* HfS2 (P-3m1) with Re on 11.1% of the Hf sites (1.7×10²¹ cm⁻³), bulk layered crystal, periodic array of neutral dopants, at the undoped r2SCAN+rVV10 lattice, no spin-orbit coupling: TASK on r2SCAN+rVV10 geometries (remark: not checked against measurements) mean energy of the minority-spin Re d level in the conduction band (above the valence band edge) 2.05 eV, bottom of the minority-spin Re d level in the conduction band (above the valence band edge) 1.73 eV, top of the minority-spin Re d level in the conduction band (above the valence band edge) 2.31 eV, filling of the minority-spin Re d level in the conduction band 0.0 %, share on Re of the minority-spin Re d level in the conduction band 54 %